Simulation summary

We ran r2SCAN meta-GGA on BaNi2Ge (R-3m) and found that its imaginary part of the interband dielectric function at 0.5 eV is 5.8, its imaginary part of the interband dielectric function at 0.75 eV is 10, its imaginary part of the interband dielectric function at 1 eV is 11, its imaginary part of the interband dielectric function at 1.25 eV is 13, its imaginary part of the interband dielectric function at 1.5 eV is 13 and its imaginary part of the interband dielectric function at 2 eV is 13.

When tetragonal IrRh2Ti3 (P4/mmm, #123) is calculated with r2SCAN meta-GGA, the imaginary part of the interband dielectric function at 3 eV is 23 and the imaginary part of the interband dielectric function at 5 eV is 13.

When okayamalite (Ca2SiB2O7) is calculated with r2SCAN meta-GGA, the bulk-to-shear modulus ratio is 1.65, the longitudinal sound velocity is 9.21 km s⁻¹, the transverse acoustic velocity is 5.33 km s⁻¹, the average acoustic velocity is 5.92 km s⁻¹, the Debye temp. is 815 K and the κ_min is 2.4 W/(m K).

We ran r2SCAN meta-GGA on Sc2ZrAg6 (C2/m) and found that its V/N is 18.9 Å³/atom.